{"formula": "RbSCl3", "sg": "P-1", "xc": "r²SCAN+rVV10", "distance to the next valence band [eV]": 0.26}
{"formula": "monoclinic KC₂N₂I", "sg": "C2/m, no. 12", "xc": "r²SCAN+rVV10", "distance to the next valence band [eV]": 0.10}
{"formula": "triclinic VBa₄N₄", "sg": "P1̄, no. 2", "xc": "r2SCAN meta-GGA", "distance to the next valence band [eV]": 1.32}
{"formula": "monoclinic C₈H₈F₆N₂O₄S₂", "sg": "Cc, no. 9", "xc": "r²SCAN+rVV10", "distance to the next valence band [eV]": 0.00}
{"formula": "monoclinic Mg₃Se₂S", "sg": "Cc, no. 9", "xc": "r²SCAN+rVV10", "distance to the next valence band [eV]": 0.00}
{"formula": "monoclinic AuBaSbSe₃", "sg": "P2₁/m, no. 11", "xc": "r²SCAN+rVV10", "distance to the next valence band [eV]": 0.43}
{"formula": "C16H15F3N2S", "sg": "P-1", "xc": "r²SCAN+rVV10", "distance to the next valence band [eV]": 0.01}
{"formula": "trigonal Ga₂InF₉", "sg": "P321, no. 150", "xc": "r2SCAN meta-GGA", "distance to the next valence band [eV]": 0.00}
{"formula": "rhombohedral U₂CaSrO₈", "sg": "R3̄m, no. 166", "xc": "r2SCAN meta-GGA", "distance to the next valence band [eV]": 0.01}
{"formula": "triclinic LaP₅O₁₄", "sg": "P1, no. 1", "xc": "r2SCAN meta-GGA", "distance to the next valence band [eV]": 0.03}
{"formula": "BaAl4O7", "sg": "Pmn21", "xc": "r2SCAN meta-GGA", "distance to the next valence band [eV]": 0.00}
{"formula": "monoclinic Al₂GaSb₃", "sg": "Cc, no. 9", "xc": "r²SCAN+rVV10", "distance to the next valence band [eV]": 0.00}
{"formula": "triclinic C₁₀H₈Cl₄N₂Zn", "sg": "P1̄, no. 2", "xc": "r²SCAN+rVV10", "distance to the next valence band [eV]": 0.07}
{"formula": "monoclinic Zn₂SrCs₂Se₄", "sg": "C2/m, no. 12", "xc": "r²SCAN+rVV10", "distance to the next valence band [eV]": 0.11}
{"formula": "monoclinic VSrF₇", "sg": "P2₁/m, no. 11", "xc": "r2SCAN meta-GGA", "distance to the next valence band [eV]": 0.06}
{"formula": "tetragonal Ga₃KRb", "sg": "I4/mmm, no. 139", "xc": "r2SCAN meta-GGA", "distance to the next valence band [eV]": 0.28}
{"formula": "tetragonal PtLa₂SrO₅", "sg": "P4/mbm, no. 127", "xc": "r2SCAN meta-GGA", "distance to the next valence band [eV]": 0.00}
{"formula": "monoclinic C₁₅H₁₅BrN₄", "sg": "P2₁/m, no. 11", "xc": "r²SCAN+rVV10", "distance to the next valence band [eV]": 0.00}
{"formula": "Ruddlesden-Popper CdCs₂Cl₄", "xc": "r²SCAN+rVV10", "distance to the next valence band [eV]": 0.01}
{"formula": "InHfNbO6", "sg": "P-31c", "xc": "r2SCAN meta-GGA", "distance to the next valence band [eV]": 0.00}
{"formula": "monoclinic CaSr₂BaTe₄", "sg": "P2/m, no. 10", "xc": "r²SCAN+rVV10", "distance to the next valence band [eV]": 0.00}
{"formula": "triclinic C₁₂H₁₅N₅O₈", "sg": "P1̄, no. 2", "xc": "r²SCAN+rVV10", "distance to the next valence band [eV]": 0.08}
{"formula": "Cs2BiBr5", "sg": "Pnma", "xc": "r²SCAN+rVV10", "distance to the next valence band [eV]": 0.00}
{"formula": "triclinic C₁₈H₁₆O₆", "sg": "P1̄, no. 2", "xc": "r²SCAN+rVV10", "distance to the next valence band [eV]": 0.32}
{"formula": "orthorhombic AuBaSeF", "sg": "Cmme, no. 67", "xc": "r2SCAN meta-GGA", "distance to the next valence band [eV]": 0.35}
{"formula": "tetragonal AlPt₂Zr₂Sb", "sg": "I4̄2d, no. 122", "xc": "r2SCAN meta-GGA", "distance to the next valence band [eV]": 0.00}
{"formula": "tetragonal Ba₃GeO₅", "sg": "P4/ncc, no. 130", "xc": "r2SCAN meta-GGA", "distance to the next valence band [eV]": 0.00}
{"formula": "Cs2AgPdCl5", "sg": "P4/mmm", "xc": "r²SCAN+rVV10", "distance to the next valence band [eV]": 0.59}
{"formula": "cubic HfAg₃LiTe₄", "sg": "P4̄3m, no. 215", "xc": "r²SCAN+rVV10", "distance to the next valence band [eV]": 0.00}
{"formula": "tetragonal Na₂RbSbO₄", "sg": "I4̄2m, no. 121", "xc": "r2SCAN meta-GGA", "distance to the next valence band [eV]": 0.00}
{"formula": "triclinic SnCsSeS₂", "sg": "P1̄, no. 2", "xc": "r²SCAN+rVV10", "distance to the next valence band [eV]": 0.40}
{"formula": "monoclinic SrSF", "sg": "C2/m, no. 12", "xc": "r2SCAN meta-GGA", "distance to the next valence band [eV]": 0.16}